With ωB97M-V//r2SCAN+rVV10, we obtain for bis(cyclopentadienyl)ruthenium adsorbed on a full inhibitor layer of butylphosphonic acid (bound by BuPO3H2 + OH* → PC4H10O3* + H2O; 3.4 per nm²), less one molecule per cell, on amorphous SiO2 with 4.1 OH per nm² (1.45 nm² cell) (remark: not checked against measurements; one patch of a glass that a learned potential made; the slab has a lower form) a molecular E_ads, negative for exothermic adsorption of -1.05 eV.